Crystal  Theory  Work of separation [J m⁻²]  Shortest nearest-neighbour distance across the interface [Å]  Contact potential difference [eV]
P63/mmc WB2(0001) on Fm-3m Cu(100), fit 2  r²SCAN+rVV10  4.47  2.54  0.335